First-principles data

reaction Al(EtCp)(CH3)* → Al(CH3)* + (EtCp)* on Al/Ir-terminated IrAl(110); RPBE//rev-vdW-DF2 (remark: this method puts whole depositions too far uphill); reaction energy with each species adsorbed separately -0.14 eV
reaction tmeda* → CH3N(CH3)CH2CHN(CH3)CH3* + H* on Co(0001), tmeda: tetramethylethylenediamine; rev-vdW-DF2 (remark: not checked against measurements); reaction energy with each species adsorbed separately -0.25 eV
OH-terminated amorphous Al$_{2}$O$_{3}$ (7.2 OH nm⁻²), reaction OH* + HexSH → C6H13S* + H2O (HexSH = hexanethiol), 1.11 nm² cell; rev-vdW-DF2//r2SCAN+rVV10 (remark: not checked against measurements; one patch of a glass that a learned potential made; the product isn't quite the equation's; the slab has a lower form); overall reaction energy, separated reactants to separated products -0.14 eV
silicon (001)-2x1 passivated with hydrogen except at the sites involved, reaction CH2CH(CH3)2* → H* + CH2C(CH3)2(g) (β-hydride elimination; the group's β H atom goes to the Si atom that bore the alkyl) at the two atoms of one dimer (Si-CH2CH(CH3)2 and Si-H), 2.36 nm² cell; HSE06-D3(BJ)//r2SCAN+rVV10 with a CCSD(T) cluster correction (remark: not checked against measurements); reaction energy ΔE with the products at infinite separation 1.48 eV; reaction energy (to the adsorbed products, before desorption) 1.25 eV; gaseous product desorption energy 0.23 eV
the reaction cyclo[CCCHCHCHCHCHCH]* → CHCHCHCHCCCHCH* on Si-terminated IrSi(011) (axes b < a < c); r2SCAN+rVV10//rev-vdW-DF2 (remark: not checked against measurements); reaction energy with each species adsorbed separately -0.60 eV
bare Mo(110), reaction Ru(dmbd)(CO)3 → Ru(dmbd)(CO)2* + CO* (Ru(dmbd)(CO)3 = tricarbonyl(2,3-dimethylbutadiene)ruthenium), 1.12 nm² cell; optB88-vdW//r2SCAN+rVV10 (remark: not checked against measurements); reaction energy with the products still adsorbed and the surface annealed, referenced to the separated reactants -4.84 eV
reaction Si$_{3}$H$_{8}$* + Cl* → SiH$_{3}$SiH$_{2}$SiH$_{2}$* + HCl* on Si-terminated tetragonal WSi$_{2}$(112); RPBE//rev-vdW-DF2 (remark: not checked against measurements); reaction energy with each species adsorbed separately 0.60 eV
reaction W(N(CH3)2)2* + O* → W(CH3NCH2)(N(CH3)2)* + OH* on W(110); optB88-vdW//rev-vdW-DF2 (remark: this method puts whole depositions too far uphill); reaction energy with each species adsorbed separately 0.71 eV
pristine Cu(111), reaction HfCp2Cl2 → Hf(C5H5)Cl2* + C5H5* (HfCp2Cl2 = dichlorobis(cyclopentadienyl)hafnium), 0.88 nm² cell; rev-vdW-DF2//r2SCAN+rVV10 (remark: not checked against measurements); energy of the adsorbed products relative to the separated reactants -0.62 eV
Ru(C$_{2}$H$_{5}$)(CO)$_{2}$(ads) → Ru(CO)$_{2}$(ads) + C$_{2}$H$_{5}$(ads) on Ru(10$\bar{1}$5); r2SCAN+rVV10//rev-vdW-DF2 (remark: this method puts whole depositions too far uphill); reaction energy with each species adsorbed separately -0.08 eV
reaction Rh(acac)(cod)* + O* → Rh(cyclo[CCH2CH2CHCHCH2CH2CH])(acac)* + OH* on Rh(211), acac: acetylacetonate, cod: 1,5-cyclooctadiene; optB88-vdW//rev-vdW-DF2 (remark: this method puts whole depositions too far uphill); reaction energy with each species adsorbed separately -0.90 eV
OH-terminated amorphous TiO$_{2}$ (4.1 OH nm⁻²), reaction O-H* + RuCpEt(CO)2 → O-Ru(C5H5)(CO)2* + C2H6 (RuCpEt(CO)2 = dicarbonyl(cyclopentadienyl)(ethyl)ruthenium), 1.46 nm² cell; ωB97M-V//r2SCAN+rVV10 (remark: not checked against measurements; one patch of a glass that a learned potential made); energy of the adsorbed products relative to the separated reactants -1.58 eV; overall reaction energy, separated reactants to separated products -1.23 eV; by-product desorption energy 0.35 eV
otherwise H-passivated 4H-SiC(000$\bar{1}$) surface with bilayer-high steps, reaction SiH2Cl2(g) → SiHCl2* + H* (dissociative adsorption) at two neighbouring atoms of a step's edge (bare Si and bare Si), 2.62 nm² cell; HSE06-D3(BJ)//r2SCAN+rVV10 (remark: not checked against measurements; a structure isn't fully relaxed; its electronic state is in doubt); overall reaction energy, from the separated reactants to the product -3.51 eV
a-SiCN:H with 39 at.% H (modeled as Si$_{36}$N$_{22}$C$_{28}$H$_{54}$), reaction Si-N + H2S → Si-SH + H-N of one molecule with one Si-N bond, mean over 3 typical bonds; r2SCAN on r2SCAN+rVV10 geometries (remark: the same calculation in r2SCAN+rVV10 missed its lab check on reaction energies; the glass is a bond-switching model; many such bonds gave no path; at some sites the attacked bond doesn't fully break; at some sites it includes a lasting rearrangement of the glass); ΔE$_{r}$ with respect to the isolated gas molecule and the empty glass host (exothermic if < 0) 0.75 eV
SiO$_{2}$(101) surface (α-cristobalite) bearing 4.9 OH/nm² as single silanols, reaction O-Hf(NEtMe)3* + H → O-Hf(NEtMe)2* + HNEtMe (ligand's removal by a hydrogen atom; following O-H* + Hf(NEtMe)4 → O-Hf(NEtMe)3* + HNEtMe; the grafted Hf is bonded to one O and one OH of the surface), 1.63 nm² cell; ωB97M-V//r2SCAN+rVV10 (remark: not checked against measurements); reaction energy ΔE, separated reactants → separated products 0.32 eV
CH$_{3}$CHCCCH$_{2}$* → CH$_{3}$CCCCH$_{2}$* + H* step on ruthenium/silicon-terminated CsCl-type RuSi(110); r2SCAN+rVV10//rev-vdW-DF2 (remark: not checked against measurements); reaction energy with each species adsorbed separately 0.97 eV
the reaction NHN* → NH* + N* on Ni(111); RPBE//rev-vdW-DF2 (remark: not checked against measurements); reaction energy with each species adsorbed separately -1.13 eV
the reaction Rh(Cp)* → Rh* + (Cp)* on Si-terminated MnP-type RhSi(011) (axes b < a < c); rev-vdW-DF2 (remark: this method puts whole depositions too far uphill); reaction energy with each species adsorbed separately 1.25 eV
dissociation of adsorbed SiI$_{3}$CH$_{2}$CHCH$_{2}$ into adsorbed SiI$_{2}$CH$_{2}$CHCH$_{2}$ and I on the Co/Si-terminated CoSi(100) surface; rev-vdW-DF2 (remark: not checked against measurements; a pose with a barely broken bond is lower); reaction energy with each species adsorbed separately -1.48 eV
the reaction H2* + Cl* → HCl* + H* on Al/Ni-terminated NiAl(110); RPBE//rev-vdW-DF2 (remark: not checked against measurements); reaction energy with each species adsorbed separately 0.39 eV
the reaction AlHCl2* → AlHCl* + Cl* on Al-terminated γ-TiAl(110); optB88-vdW//rev-vdW-DF2 (remark: this method puts whole depositions too far uphill); reaction energy with each species adsorbed separately 0.30 eV
reaction Ti(N(CH3)2)2(NH2)Cl* → Ti(N(CH3)2)2Cl* + NH2* on N/Ti-terminated TiN(100); rev-vdW-DF2 (remark: this method puts whole depositions too far uphill); reaction energy with each species adsorbed separately 1.41 eV
decomposition of SiH$_{3}$Cl* into SiH$_{2}$Cl* and H* over Si/Ti-terminated TiSi$_{2}$(131) in the C54 phase (lattice constants ordered a < b < c); RPBE//rev-vdW-DF2 (remark: not checked against measurements); reaction energy with each species adsorbed separately -0.37 eV
AlN(0001) with θ(NH$_{2}$) = 0.75 and θ(NH$_{3}$) = 0.25 per top-layer Al atom, reaction NH2* + AcOH → OAc* + NH3 (AcOH = acetic acid), 1.00 nm² cell; ωB97M-V//r2SCAN+rVV10 (remark: not checked against measurements; the polar slab has an unscreened field); energy of the adsorbed products relative to the separated reactants -0.96 eV; overall reaction energy, separated reactants to separated products -0.67 eV; by-product desorption energy 0.29 eV